First-principles data

## AlLa₃S₆ (Cmc2₁)
hybrid DFT (HSE06) results
computed VBM–CBM gap: 3.09 eV

## rock-salt TaC (Fm-3m)
r2SCAN, intrinsic part, bands filled at 300 K results
σ_SH (r2SCAN, spin ∥ spin current): 0 ħ/e S/cm
spin-Hall conductivity (SHC) at the r²SCAN level: -251 ħ/e S/cm

## silicon monoselenide (Cmc2₁)
DFT (r2SCAN) results
atomic volume: 25.6 A^3/atom

## Cu2InAlS4 (I-4)
AMSET without the carriers' screening of phonons (r2SCAN's bands fitted to HSE06's, with spin-orbit coupling) results
relative contribution of polar optical phonons to hole scattering in the pure crystal at 900 K: 95 %
p-type power factor anisotropy at 900 K (AMSET, best-axis peak over worst-axis value at the same doping): 1.2
AMSET best-axis power factor S²σ at optimal hole doping at 900 K: 23.2 μW/(cm K²)
hole conductivity σ_p from AMSET (10¹⁹ holes/cm³, 900 K): 6 S/cm
μ_p from AMSET at 900 K and 10¹⁹ holes/cm³: 4 cm2/V·s

## Mn5Co2 (R-3m)
DFT (r2SCAN) results
atomic volume: 12.7 A^3/atom

## (001)-oriented MgZr₈ surface (I4/mmm)
DFT (r2SCAN) results
work function: 3.51 eV

## Ag₂Ba₃ (I4/mmm)
r2SCAN+rVV10 results
heat of formation: -0.18 eV atom⁻¹

## Ba₄In₂N (I4₁/amd), start: r²SCAN
G₀W₀@r2SCAN results
G0W0 quasiparticle lifetime of electrons 2 eV above the Fermi level: 5.3 fs
electron IMFP at 2 eV (G0W0): 1.3 nm
τ_h at 2 eV (G₀W₀): 3.2 fs
G0W0 hole inelastic mean free path at 2 eV: 1.0 nm
electron IMFP at 5 eV (G0W0): 0.3 nm

## MnS₄Zn₃ (I4̄2m)
DFT (r2SCAN) results
incompressibility: 74 GPa

## cubic disodium tungstate
r2SCANh results
computed minimum direct band gap: 6.67 eV
theoretical density: 5.22 g cm⁻³
E_hull (compound itself excluded from the hull): -78 meV per atom

## wolframite InTaO4 (P2/c)
hybrid DFT (HSE06) results
computed VBM–CBM gap: 5.32 eV

## GeSc₄Te₃ (R3m), spin-orbit: if heavy
the Boltzmann equation for a metal (on r2SCAN's electron-phonon coupling, with PBEsol's spin-orbit correction) results
phonon contribution to the electrical resistivity at 300 K at the r2SCAN level, with any spin-orbit coupling (SOC) correction included: 51.92 micro-ohm cm
electron-phonon resistivity at 300 K along the direction of highest conductivity: 47.20 micro-ohm cm
ratio of the resistivity along the least conductive direction to that along the most conductive: 1.37
electron λ_mfp (300 K, r2SCAN, any SOC correction applied): 5.5 nm
τ_Drude (300 K, r2SCAN, SOC-corrected where applicable): 12.7 fs
electrical resistivity of a square nanowire 8 nm wide at 300 K (r2SCAN, with any SOC correction): 69.3 micro-ohm cm